Zr2PS2 (R-3m) by r²SCAN+rVV10 → crystal density 4.40 g/cm³, energy relative to competing phases 36 meV atom⁻¹, atomization energy per atom 6.01 eV atom⁻¹, DOS at the Fermi level 0.34 per eV per atom
orthorhombic SrNb$_{2}$O$_{4}$ (Pmm2, #25) by r2SCAN → crystal density 5.97 g/cm³, energy relative to competing phases -24 meV atom⁻¹, atomization energy per atom 6.60 eV atom⁻¹
trigonal Hf$_{9}$N$_{10}$H$_{2}$ (P$\bar{3}$m1, #164) by r2SCAN → crystal density 12.39 g/cm³, energy relative to competing phases 41 meV atom⁻¹, atomization energy per atom 6.93 eV atom⁻¹, DOS at the Fermi level 0.12 per eV per atom
tetragonal Sc$_{2}$Co$_{5}$NiB (I4mm, #107) by r2SCAN → crystal density 7.16 g/cm³, atomization energy per atom 4.97 eV atom⁻¹, DOS at the Fermi level 0.614 per eV per atom
skutterudite Co$_{2}$Ge$_{3}$S$_{3}$ (R$\bar{3}$, #148) by r2SCAN → crystal density 5.60 g/cm³, energy relative to competing phases -73 meV atom⁻¹, atomization energy per atom 4.14 eV atom⁻¹; vs measured: CoGe1.5S1.5 (alloy, skutterudite-type, ordered anions, R3): density = 5.57 g/cm³ (298 K, X-ray density)
tetragonal ordered Hf$_{0.5}$Ti$_{0.5}$O$_{2}$ (I4$_{1}$/a, #88) by r2SCAN → crystal density 7.57 g/cm³, energy relative to competing phases 19 meV atom⁻¹, atomization energy per atom 7.28 eV atom⁻¹; vs measured: Hf0.5Ti0.5O2 (Pbcn): density = 7.21 g/cm³
β-bismuth ferrite (Pnma, #62) by r²SCAN+U → crystal density 8.64 g/cm³, energy relative to competing phases 23 meV atom⁻¹; vs measured: BiFeO3 (R3c): density = 8.31 g/cm³ (polycrystal, pycnometer)
orthorhombic NbCoGe (Pnma, #62) by r2SCAN → crystal density 8.88 g/cm³, atomization energy per atom 5.41 eV atom⁻¹, DOS at the Fermi level 0.322 per eV per atom
orthorhombic PtSbAs (Pbca, #61) by r²SCAN+rVV10 → crystal density 10.51 g/cm³, energy relative to competing phases 30 meV atom⁻¹, atomization energy per atom 4.53 eV atom⁻¹
orthorhombic Mn$_{5}$AlB$_{6}$ (Pmmm, #47) by r2SCAN → crystal density 5.75 g/cm³, energy relative to competing phases 30 meV atom⁻¹, atomization energy per atom 5.12 eV atom⁻¹, DOS at the Fermi level 0.38 per eV per atom
tetragonal AcNi$_{2}$As$_{2}$ (P4/nmm, #129) by r2SCAN → crystal density 9.12 g/cm³, energy relative to competing phases 26 meV atom⁻¹, atomization energy per atom 4.57 eV atom⁻¹, DOS at the Fermi level 0.44 per eV per atom
magnesite (magnesium carbonate) by r²SCAN+rVV10 → crystal density 3.05 g/cm³, energy relative to competing phases -178 meV atom⁻¹, atomization energy per atom 5.87 eV atom⁻¹; vs measured: density = 2.958 g/cm³ (293 K), cohesive energy = 2707.7 kJ/mol (298 K)
KLiAgSbS4 (P-421m) by r2SCAN → crystal density 3.39 g/cm³, energy relative to competing phases -1 meV atom⁻¹, atomization energy per atom 3.22 eV atom⁻¹
triclinic Hf$_{6}$Zr$_{4}$SnO$_{21}$ (P$\bar{1}$, #2) by r2SCAN → crystal density 8.13 g/cm³, energy relative to competing phases 34 meV atom⁻¹, atomization energy per atom 7.47 eV atom⁻¹
orthorhombic yttrium oxytelluride (Pnma, #62) by r2SCAN → crystal density 6.00 g/cm³, atomization energy per atom 6.31 eV atom⁻¹
monoclinic PbSnSeS (Cm, #8) by vdW-DF3-opt2 → crystal density 6.92 g/cm³, energy relative to competing phases 25 meV atom⁻¹
cubic ZrRhGe (F$\bar{4}$3m, #216) by r2SCAN → crystal density 7.78 g/cm³, energy relative to competing phases 210 meV atom⁻¹, atomization energy per atom 5.80 eV atom⁻¹, DOS at the Fermi level 1.66 per eV per atom
hexagonal NaNi$_{2}$Te$_{3}$ (P6$_{3}$/mmc, #194) by r2SCAN → crystal density 6.42 g/cm³, atomization energy per atom 3.24 eV atom⁻¹, DOS at the Fermi level 0.466 per eV per atom
cubic Ca$_{3}$Y$_{3}$Al$_{2}$ (Im$\bar{3}$m, #229) by r2SCAN → crystal density 3.14 g/cm³, energy relative to competing phases 151 meV atom⁻¹, atomization energy per atom 3.32 eV atom⁻¹, DOS at the Fermi level 0.59 per eV per atom
CsNi2Sb2 (I4/mmm) by r²SCAN+rVV10 → crystal density 6.16 g/cm³, atomization energy per atom 3.48 eV atom⁻¹, DOS at the Fermi level 0.522 per eV per atom
trigonal W$_{3}$Mo$_{22}$S$_{47}$ (P31m, #157) by r²SCAN+rVV10 → crystal density 5.38 g/cm³, energy relative to competing phases 65 meV atom⁻¹, atomization energy per atom 5.09 eV atom⁻¹
rhombohedral In$_{3}$TeSe$_{3}$ (R$\bar{3}$, #148) by r²SCAN+rVV10 → crystal density 5.69 g/cm³, energy relative to competing phases 109 meV atom⁻¹, atomization energy per atom 3.15 eV atom⁻¹, DOS at the Fermi level 0.20 per eV per atom
Co3PtN (P63/mmc) by r2SCAN → crystal density 11.64 g/cm³, energy relative to competing phases 162 meV atom⁻¹, atomization energy per atom 4.86 eV atom⁻¹, DOS at the Fermi level 0.72 per eV per atom
hexagonal Be$_{2}$TiN$_{2}$ (P6$_{3}$/mmc, #194) by r2SCAN → crystal density 4.13 g/cm³, energy relative to competing phases 86 meV atom⁻¹, atomization energy per atom 5.68 eV atom⁻¹